DFT results

With HSE06 ΔSCF on r²SCAN geometries, we obtain for the nearest metal to an H on metal at an O vacancy holding one H (charge +1) in amorphous In-Ga-Zn oxide (In:Ga:Zn = 2:1:2) (remark: not checked against measurements; a learned potential made the glass; some sites include a lasting rearrangement of the glass) an intersite spread in the chemical shift of the Ga 2p photoelectron binding energy (1σ, restricted to the 9 sites where that atom is Ga) of 0.13 eV, an intersite spread in the chemical shift of the In 3d photoelectron binding energy (1σ, restricted to the 4 sites where that atom is In) of 0.21 eV and an intersite spread in the chemical shift of the Zn 2p photoelectron binding energy (1σ, restricted to the 8 sites where that atom is Zn) of 0.26 eV.
With r²SCAN ΔSCF, we obtain for the nearest metal to an H on metal at an O vacancy holding one H (charge -1; with two electrons trapped on metals) in non-crystalline Ga-Zn oxide of metal composition Ga:Zn = 1:2 (remark: not checked against measurements; a learned potential made the glass; some sites may ionize in a larger cell; some sites include a lasting rearrangement of the glass; most sites are probably less stable than at charge +1) an intersite spread in the chemical shift of the Ga 2p photoelectron binding energy (1σ, restricted to the 10 sites where that atom is Ga) of 0.37 eV and an intersite spread in the chemical shift of the Zn 2p photoelectron binding energy (1σ, restricted to the 13 sites where that atom is Zn) of 0.18 eV.